Crystal  Space group  System  Theory  Remark  Result
zinc-blende SiGe  F-43m  Au on Si's site, an ordered alloy, charge 0, spin 1/2, about Cs symmetry, nucleus: Ge with 3 Si at 2.35 to 2.43 Å and 1 Au at 2.47 Å, 3.9 Å from the atom with the most spin  DD-PBE0 on HSE06 geometries  not the lowest state that a search found; the ground state is unsure; sensitive to the k-mesh  spin-up minus spin-down electron count in the atom's Voronoi cell -0.022 electrons
m-HfO2  -  Y–N complex (YHf–NO), charge +3, spin 1/2, on the O site with 3 Hf at a mean 2.08 Å, about C1 symmetry, nucleus: Y with 6 O at 2.11 to 2.30 Å and 1 N at 2.95 Å, part of the defect, 2.95 Å from the atom with the most spin  r²SCAN on HSE06 geometries  -  spin-up minus spin-down electron count in the atom's Voronoi cell -0.001 electrons
rutile O2Ti  P42/mnm, No. 136  vacancy–Mg complex (VO–MgTi), charge -1, spin 1/2, about C1 symmetry, nucleus: Ti with 6 O at 1.88 to 2.02 Å, 2.93 Å from the atom with the most spin  HSE06 hybrid DFT  -  spin-up minus spin-down electron count in the atom's Voronoi cell 0.049 electrons; site-projected net spin of s character (PAW sphere) 0.001 electrons; d-orbital spin population in the atom's PAW sphere 0.049 electrons
zinc-blende AsGa  F-43m, No. 216  N–Ga complex (NAs–GaAs), charge 0, spin 1, about Cs symmetry, nucleus: Ga with 4 Ga at 2.44 to 2.59 Å, part of the defect and with the most spin  PBEsol on HSE06 geometries  the ground state is unsure  spin-up minus spin-down electron count in the atom's Voronoi cell 0.424 electrons
hexagonal La2O3  P-3m1  Si on La's site next to Y on La's site, charge 0, spin 1/2, about Cs symmetry, nucleus: La with 7 O at 2.35 to 2.76 Å, 3.98 Å from the atom with the most spin, mean of 2 alike  PBEsol on HSE06 geometries  this charge is never the stable one  spin-up minus spin-down electron count in the atom's Voronoi cell 0.009 electrons
monoclinic O2Zr  P21/c, No. 14  F–Cl complex (FO–ClO), charge -1, spin 1/2, on the O site with 3 Zr at a mean 2.09 Å and the O site with 3 Zr at a mean 2.09 Å, about C1 symmetry, nucleus: Zr with 7 O at 2.06 to 2.29 Å, 3.26 Å from the atom with the most spin  HSE06 hybrid DFT  this charge is never the stable one  spin-up minus spin-down electron count in the atom's Voronoi cell 0.080 electrons; site-projected net spin of s character (PAW sphere) 0.005 electrons; d-orbital spin population in the atom's PAW sphere 0.055 electrons
HfZrO4  Pc  N on O's site next to Sc on Hf's site, polar orthorhombic phase, Hf and Zr in alternate (001) planes, charge +1, spin 1/2, on the O site with 2 Hf and 1 Zr at a mean 2.11 Å, about C1 symmetry, nucleus: Sc with 6 O at 2.00 to 2.27 Å and 1 N at 2.08 Å, part of the defect, 2.08 Å from the atom with the most spin  DD-PBE0 on HSE06 geometries  -  spin-up minus spin-down electron count in the atom's Voronoi cell 0.001 electrons
wurtzite GaN  P63mc  Sn on Ga's site next to a vacancy of Ga, charge +1, spin 3/2, about Cs symmetry, nucleus: Sn with 4 N at 1.99 to 2.08 Å, part of the defect, 4.67 Å from the atom with the most spin  HSE06 hybrid DFT  the ground state is unsure  spin-up minus spin-down electron count in the atom's Voronoi cell -0.002 electrons; site-projected net spin of s character (PAW sphere) -0.001 electrons; integrated p spin density inside the atomic PAW sphere -0.001 electrons; d-orbital spin population in the atom's PAW sphere 0.001 electrons; atomic f spin population ρf (PAW sphere) 0.001 electrons
4H-SiC  P63mc  Ga on Si's site next to Si on C's site, 4H polytype, charge 0, spin 1/2, on the hexagonal site of Si and the quasi-cubic site of C, about Cs symmetry, nucleus: Si with 3 C at 1.87 to 1.88 Å and 1 Si at 2.15 Å, 2.15 Å from the atom with the most spin, mean of 2 alike  HSE06 hybrid DFT  -  spin-up minus spin-down electron count in the atom's Voronoi cell 0.021 electrons; integrated p spin density inside the atomic PAW sphere 0.005 electrons; d-orbital spin population in the atom's PAW sphere 0.005 electrons
beta-N4Si3  -  Si–Ge complex (SiN–GeSi), charge +2, spin 1/2, on the N site with 3 Si at a mean 1.74 Å, about Cs symmetry, nucleus: Si with 4 N at 1.73 to 1.74 Å, 4.81 Å from the atom with the most spin, mean of 2 alike  DD-PBE0 on HSE06 geometries  -  spin-up minus spin-down electron count in the atom's Voronoi cell 0.008 electrons
diamond cubic Si  -  Cr–In complex (Cr_i–In_Si), charge 0, spin 5/2, about C3v symmetry, nucleus: Si with 4 Si at 2.35 to 2.36 Å, 4.5 Å from the atom with the most spin, mean of 3 alike  DD-PBE0 on HSE06 geometries  -  spin-up minus spin-down electron count in the atom's Voronoi cell 0.009 electrons
zinc-blende InP  -  Pt-for-In substitution (PtIn), charge +1, spin 1, about Cs symmetry, nucleus: In with 4 P at 2.55 to 2.61 Å, 4.17 Å from the atom with the most spin  r²SCAN on HSE06 geometries  the ground state is unsure  spin-up minus spin-down electron count in the atom's Voronoi cell 0.025 electrons